Calculated properties

According to PBEsol on HSE06 geometries, substitutional Re on the Mg site in rocksalt MgO (+3 charge state, total spin 1, point group close to D4h) has a total net spin on magnesium atoms of 0.04 electrons, a total net spin on oxygen atoms of 0.61 electrons and a total net spin on rhenium atoms of 1.34 electrons.